DFT results

(101) surface of α-cristobalite SiO₂ with 4.9 Q³ silanols/nm², band of the Si-O stretch of OH bonded to Si (2 modes per cell) at the reacting site before the step O-Ru(EtCp)* + N2H4 → O-Ru(NHNH2)* + EtCpH (earlier: Ru(EtCp)(dmpd) binds at O-H and loses dmpd as Hdmpd; dmpd = 2,4-dimethylpentadienyl), 1.6 nm² surface cell
functional: PBEsol
remark: another conformer than in r2SCAN+rVV10
average length of the stretching bonds: 1.640 Å